We ran r2SCAN+U on a disordered solid solution of Cr0.5V0.5O2 (Cmmm, orthorhombic) (remark: The cell didn't keep the structure that is given, since the atoms of one kind of site moved 0.22 Å together, so its values are those of a distorted form) and found that its average V–O bond length is 1.90 angstrom and its average Cr–O bond length is 1.96 angstrom.

We ran r2SCAN+rVV10 on a disordered solid solution of Cd0.125Ge0.875Se (Pnma, orthorhombic) (remark: The cell didn't keep the structure that is given, since its atoms moved up to 1.0 Å from their sites, the atoms of one kind of site moved 0.71 Å together and it was strained by 10%, so its values are those of a distorted form) and found that its average Ge–Se bond length is 2.55 angstrom and its average Cd–Se bond length is 2.69 angstrom.

We ran r2SCAN+U on a disordered solid solution of Y2Mo1.5Ti0.5O7 (Fd-3m, cubic) (remark: The cell didn't keep the structure that is given, since the atoms of one kind of site moved 0.10 Å together, so its values are those of a distorted form) and found that its average Mo–O bond length is 2.03 angstrom and its average Ti–O bond length is 1.97 angstrom.

We ran r2SCAN+rVV10 on a random alloy of Pb0.633Ru0.367Te (Fm-3m) (remark: The cell didn't keep the structure that is given, since its atoms moved up to 1.8 Å from their sites, so its values are those of a distorted form) and found that its average Pb–Te bond length is 3.35 angstrom and its average Ru–Te bond length is 2.84 angstrom.

We ran r2SCAN+U on a disordered solid solution of Fe0.5Ni0.5MoO4 (P2/c, monoclinic) (remark: The cell didn't keep the structure that is given, since the atoms of one kind of site moved 0.09 Å together, so its values are those of a distorted form) and found that its average Ni–O bond length is 2.07 angstrom and its average Fe–O bond length is 2.11 angstrom.

When a random alloy of Ge0.625Rh0.375Se (Pnma) is calculated with r2SCAN+rVV10 (remark: The cell didn't keep the structure that is given, since its atoms moved up to 0.9 Å from their sites, so its values are those of a distorted form), the mean Ge–Ge bond distance in the given structure is 3.05 angstrom, the average Ge–Rh bond length is 2.46 angstrom, the average Ge–Se bond length is 2.69 angstrom, the mean Rh–Rh bond distance in the given structure is 2.96 angstrom and the average Rh–Se bond length is 2.49 angstrom.

When a disordered solid solution of Sb0.75Ga1.25O3 (C2/m, monoclinic) is calculated with r2SCAN (remark: The cell didn't keep the structure that is given, since its atoms moved up to 1.7 Å from their sites, so its values are those of a distorted form), the average Ga–O bond length is 2.07 angstrom and the average Sb–O bond length is 2.34 angstrom.

We ran r2SCAN on a disordered solid solution of SrRu0.25Hf0.75O3 (I4/mcm, tetragonal) (remark: The cell didn't keep the structure that is given, since the atoms of one kind of site moved 0.27 Å together, so its values are those of a distorted form) and found that its average Hf–O bond length is 2.07 angstrom and its average Ru–O bond length is 2.01 angstrom.